First-principles data

Compound & Space group & Case & Method & Remark & Result & lab value \\
\hline
Lu$_2$TaNbO$_8$ & P2, #3 & - & r2SCAN & - & effective mass of electrons 4.01 mₑ & - \\
ZnSnN$_2$ & Pca2$_1$, #29 & (100) surface plane, 11.8 Å film & PBE & doubtful: the gap is so narrow that the bands may be crossed or inverted & calculated energy gap 0.05 eV & - \\
Si$_2$C & Fd-3m, #227 & - & PBEsol & - & formation enthalpy 0.59 eV/atom & - \\
AlB2-type YB$_2$ & P6/mmm, #191 & - & PBE & - & calculated energy gap 0.00 eV & band gap 0 eV (metallic, no gap) \\
Zn$_6$S$_2$Se$_3$Te & Pm, #6 & neutral interstitial selenium, 24-atom cell, from the pure elements & PET-OMat-S (machine-learned potential) & - & E$_f$ 2.25 eV & - \\
Fe6Co5Ni & Cmmm & (010) surface, 17.8 Å film & r2SCAN & - & average distance from each atom to its closest neighbor 2.426 Å; film thickness (nucleus to nucleus) 16.16 Å; shortest interatomic contact 2.343 Å & - \\
HfZrS$_4$ & P-3m1, #164 & neutral oxygen in an interstitial position, 36-atom cell, from the pure elements & SevenNet-0+D3(BJ) (machine-learned potential) & - & E$_f$ -1.12 eV & - \\
CaGa$_2$C$_2$ & P2/m, #10 & (110) surface plane, 5.1 Å film & PBE & - & E$_{surf}$ 0.29 J/m² & - \\
MgY$_2$ & R32, #155 & neutral magnesium antisite on the yttrium site (next to 6 Mg and 6 Y), 24-atom cell, Y-rich & PBEsol & - & E$_f$ 0.11 eV & - \\
Li2TaNbO6 & R3 & - & PBEsol & - & calculated energy gap 3.51 eV & - \\
C15 YIr2 & Fd-3m & - & PBEsol & doubtful: the average over energy may be far from the value at the Fermi level itself, and can even change the other way & near-Fermi-level density of states (DOS, window half-width ≈ 0.4 eV) 0.729 states/eV per atom & - \\
SnGe & P6$_3$mc, #186 & - & r2SCAN & - & calculated HOMO-LUMO gap 0.069 eV & - \\